Task: estimate the r2SCAN shifted to the HSE06 gap result for perovskite EuO3Sc.
Answer: E_onset (direct absorption, α = 1/μm) 3.16 eV, calculated absorption onset relative to the band gap 0.09 eV, E_onset (direct absorption, α = 10/μm) 3.23 eV, α_dir(589 nm) 0.00 per μm and ideal PCE at 0.5 μm absorber thickness (direct transitions only) 3.1 %

Task: estimate the r2SCAN shifted to the HSE06 gap result for Ce2CuLiO2Se2 (space group P-4m2, no. 115).
Answer: E_onset (direct absorption, α = 1/μm) 3.19 eV, calculated absorption onset relative to the band gap 0.20 eV, E_onset (direct absorption, α = 10/μm) 4.40 eV, α_dir(589 nm) 0.00 per μm and ideal PCE at 0.5 μm absorber thickness (direct transitions only) 2.3 %

Task: estimate the r2SCAN+rVV10 shifted to the HSE06 gap result for Cl6H2Se (space group C2/c, no. 15).
Answer: E_onset (direct absorption, α = 1/μm) 3.85 eV, calculated absorption onset relative to the band gap 0.06 eV, E_onset (direct absorption, α = 10/μm) 3.85 eV, α_dir(589 nm) 0.00 per μm and ideal PCE at 0.5 μm absorber thickness (direct transitions only) 0.2 %

Q: What does r2SCAN shifted to the HSE06 gap give for AlO4SmSr (space group I4mm, no. 107) (remark: 4f levels left out)?
A: The E_onset (direct absorption, α = 1/μm) is 5.90 eV, the calculated absorption onset relative to the band gap is 0.96 eV, the E_onset (direct absorption, α = 10/μm) is 6.69 eV, the α_dir(589 nm) is 0.00 per μm and the ideal PCE at 0.5 μm absorber thickness (direct transitions only) is 0.0 %.

Task: estimate the r2SCAN shifted to the HSE06 gap result for AtLiO6Sr2 (space group C2/m, no. 12).
Answer: E_onset (direct absorption, α = 1/μm) 3.21 eV, calculated absorption onset relative to the band gap 0.41 eV, E_onset (direct absorption, α = 10/μm) 3.61 eV, α_dir(589 nm) 0.00 per μm and ideal PCE at 0.5 μm absorber thickness (direct transitions only) 2.5 %

Q: What does r2SCAN+U shifted to the HSE06 gap give for Ga2NiO6Te (space group C2/c, no. 15)?
A: The E_onset (direct absorption, α = 1/μm) is 4.04 eV, the calculated absorption onset relative to the band gap is 0.11 eV, the E_onset (direct absorption, α = 10/μm) is 4.13 eV, the α_dir(589 nm) is 0.00 per μm and the ideal PCE at 0.5 μm absorber thickness (direct transitions only) is 0.0 %.

Q: What does r2SCAN+U+rVV10 shifted to the HSE06 gap give for Br4FeRb2 (space group P-1, no. 2)?
A: The E_onset (direct absorption, α = 1/μm) is 3.82 eV, the calculated absorption onset relative to the band gap is 0.24 eV, the E_onset (direct absorption, α = 10/μm) is 4.90 eV, the α_dir(589 nm) is 0.00 per μm and the ideal PCE at 0.5 μm absorber thickness (direct transitions only) is 0.3 %.

Task: estimate the r2SCAN+rVV10 shifted to the HSE06 gap result for EuYbI4 (space group P2/m).
Answer: E_onset (direct absorption, α = 1/μm) 2.83 eV, calculated absorption onset relative to the band gap 0.05 eV, E_onset (direct absorption, α = 10/μm) 3.37 eV, α_dir(589 nm) 0.00 per μm and ideal PCE at 0.5 μm absorber thickness (direct transitions only) 6.5 %

Q: What does r2SCAN+rVV10 shifted to the HSE06 gap give for Sr(SH)2·2H2O (space group C2/m, no. 12)?
A: The E_onset (direct absorption, α = 1/μm) is 5.20 eV, the calculated absorption onset relative to the band gap is 0.24 eV, the E_onset (direct absorption, α = 10/μm) is 5.72 eV, the α_dir(589 nm) is 0.00 per μm and the ideal PCE at 0.5 μm absorber thickness (direct transitions only) is 0.0 %.

Q: What does r2SCAN shifted to the HSE06 gap give for Cs2O6Rb3Re (space group C2/m, no. 12)?
A: The E_onset (direct absorption, α = 1/μm) is 3.97 eV, the calculated absorption onset relative to the band gap is 0.42 eV, the E_onset (direct absorption, α = 10/μm) is 4.20 eV, the α_dir(589 nm) is 0.00 per μm and the ideal PCE at 0.5 μm absorber thickness (direct transitions only) is 0.1 %.

Q: What does r2SCAN+rVV10 shifted to the HSE06 gap give for C20H13IO2S (space group P-1, no. 2)?
A: The E_onset (direct absorption, α = 1/μm) is 3.68 eV, the calculated absorption onset relative to the band gap is 0.01 eV, the E_onset (direct absorption, α = 10/μm) is 3.70 eV, the α_dir(589 nm) is 0.00 per μm and the ideal PCE at 0.5 μm absorber thickness (direct transitions only) is 0.6 %.

Q: What does r2SCAN+rVV10 shifted to the HSE06 gap give for Ac3CeK4S8 (space group R-3m, no. 166)?
A: The E_onset (direct absorption, α = 1/μm) is 5.35 eV, the calculated absorption onset relative to the band gap is 2.05 eV, the E_onset (direct absorption, α = 10/μm) is 5.49 eV, the α_dir(589 nm) is 0.00 per μm and the ideal PCE at 0.5 μm absorber thickness (direct transitions only) is 0.4 %.

Task: estimate the r2SCAN+rVV10 shifted to the HSE06 gap result for C16H12BrNO5S (space group P-1, no. 2).
Answer: E_onset (direct absorption, α = 1/μm) 3.51 eV, calculated absorption onset relative to the band gap 0.01 eV, E_onset (direct absorption, α = 10/μm) 3.60 eV, α_dir(589 nm) 0.00 per μm and ideal PCE at 0.5 μm absorber thickness (direct transitions only) 1.2 %

Task: estimate the r2SCAN shifted to the HSE06 gap result for K4(H6TeO6)(P4O12)·2H2O (space group C2/c, no. 15).
Answer: E_onset (direct absorption, α = 1/μm) 6.38 eV, calculated absorption onset relative to the band gap 0.44 eV, E_onset (direct absorption, α = 10/μm) 6.99 eV, α_dir(589 nm) 0.00 per μm and ideal PCE at 0.5 μm absorber thickness (direct transitions only) 0.0 %

Task: estimate the r2SCAN shifted to the HSE06 gap result for ClFHK (space group Ima2, no. 46).
Answer: E_onset (direct absorption, α = 1/μm) 6.65 eV, calculated absorption onset relative to the band gap 0.12 eV, E_onset (direct absorption, α = 10/μm) 7.72 eV, α_dir(589 nm) 0.00 per μm and ideal PCE at 0.5 μm absorber thickness (direct transitions only) 0.0 %

Q: What does r2SCAN+rVV10 shifted to the HSE06 gap give for Br6K2SnTl2 (space group C2/m, no. 12)?
A: The E_onset (direct absorption, α = 1/μm) is 3.25 eV, the calculated absorption onset relative to the band gap is 0.10 eV, the E_onset (direct absorption, α = 10/μm) is 3.54 eV, the α_dir(589 nm) is 0.00 per μm and the ideal PCE at 0.5 μm absorber thickness (direct transitions only) is 2.4 %.